Calculated properties

Formula; Case; Method; Remark; ¹¹⁵In nuclear quadrupole coupling constant (C_Q) [MHz]; Asymmetry ηQ of the quadrupole coupling tensor
a-InGaZnO4; "In atom (bonded to 5 O and 1 H; to 5 O without the defect; 1.97 Å from the defect) at interstitial H (charge -1; as H on metal; nearest metals Ga at 1.8 Å, In at 2.0 Å, Ga at 2.9 Å, In at 2.9 Å and In at 3.0 Å)"; r2SCAN; "such values missed their lab check, which had only other elements; a learned potential made the glass; usually not the lowest form at this charge"; -223; 0.43